{"formula": "β-Ga2O3 (C2/m) with substitutional I_O at a concentration of 3.2×10²¹ cm⁻³ (5.56% of O sites)", "case": "periodic array of neutral dopants, site next to 3 Ga (1 tetrahedral), undoped r2SCAN lattice, no SOC", "xc": "HSE06 on r²SCAN geometries", "remark": "not checked against measurements", "ΔE_CBM (doped minus undoped, host cores aligned) [eV]": -0.242, "retained spectral weight at the conduction band minimum (CBM) [%]": 84, "I share of the CB edge [%]": 2.5}
{"formula": "2H-WS2 (P63/mmc) with Sn on 4.17% of the W sites (7.7×10²⁰ cm⁻³)", "case": "bulk layered crystal, periodic array of neutral dopants, at the undoped r2SCAN+rVV10 lattice, no spin-orbit coupling", "xc": "LAK on r²SCAN+rVV10 geometries", "remark": "not checked against measurements; its carriers are neither clearly free nor bound", "ΔE_CBM (doped minus undoped, host cores aligned) [eV]": 0.032, "retained spectral weight at the conduction band minimum (CBM) [%]": 90, "Sn share of the CB edge [%]": 2.4}
{"formula": "HfS2 (P-3m1) with 5.56% of the S sites occupied by As (1.7×10²¹ cm⁻³)", "case": "neutral dopants periodically arranged in the layered bulk, cell fixed to the undoped r2SCAN+rVV10 one, spin-orbit interaction omitted", "xc": "TASK on r²SCAN+rVV10 geometries", "remark": "not checked against measurements; its carriers are neither clearly free nor bound", "ΔE_CBM (doped minus undoped, host cores aligned) [eV]": 0.041, "retained spectral weight at the conduction band minimum (CBM) [%]": 99, "As share of the CB edge [%]": 1.1, "energy of the minority-spin conduction band edge relative to the majority-spin edge [eV]": 0.019}
{"formula": "3C-SiC crystal (F-43m) with 1.5×10²¹ manganese atoms per cubic centimeter incorporated on 3.12% of its carbon sites", "case": "dopants neutral and periodically arranged, cell fixed at undoped r2SCAN, Wyckoff site symmetry m, no SOC", "xc": "LAK on r²SCAN geometries", "remark": "not checked against measurements; another form is close in energy, and other methods may prefer it", "ΔE_CBM (doped minus undoped, host cores aligned) [eV]": 0.196, "retained spectral weight at the conduction band minimum (CBM) [%]": 71, "Mn share of the CB edge [%]": 21, "energy of the minority-spin conduction band edge relative to the majority-spin edge [eV]": -0.017}
{"formula": "heavily doped SiGe (F-43m) with 1.56% substitution of Ge by Mn ([Mn] = 3.7×10²⁰ cm⁻³)", "case": "ordered alloy, periodically repeated neutral dopants, lattice constants fixed at the undoped r2SCAN values, no SOC", "xc": "TASK on r²SCAN geometries", "remark": "not checked against measurements; its carriers are neither clearly free nor bound", "ΔE_CBM (doped minus undoped, host cores aligned) [eV]": 0.018, "retained spectral weight at the conduction band minimum (CBM) [%]": 93, "Mn share of the CB edge [%]": 6.6, "energy of the minority-spin conduction band edge relative to the majority-spin edge [eV]": -0.065}